crystal & symmetry & system & functional & remark & ΔH_f [eV per atom] \\
\hline
Sr₃Ni₃SbAs₂ & I4₁md, no. 109 & - & GGA-PBE & - & -0.71 \\
Sc2Ge2Te5 & P3m1 & P3m1 order with 36% unlike pairs & PET-MAD-S 1.6 (machine-learned potential) & doubtful: it includes the strain energy of another functional's geometry & -0.77 \\
ZrTaTi₆Si₈ & Pmm2, no. 25 & - & MACE-MPA-0 (machine-learned potential) & - & -0.50 \\
ordered InTe₀.₅S₀.₅ & P4/mbm, no. 127 & - & PET-MAD-S 1.6 (machine-learned potential) & - & -0.49 \\
CdSnSeTe & R3m, no. 160 & - & GGA-PBE & - & -0.36 \\
CaV4O8 & R-3m & - & vdW-DF & doubtful: it includes the strain energy of another functional's geometry & -2.61 \\
PbTa4C4Sn & P3m1 & - & LAK & doubtful: it includes the strain energy of another functional's geometry & 0.11 \\
Cs₂CdTe₂O₆ & R3̄m, no. 166 & - & SevenNet-0+D3(BJ) (machine-learned potential) & - & -1.42 \\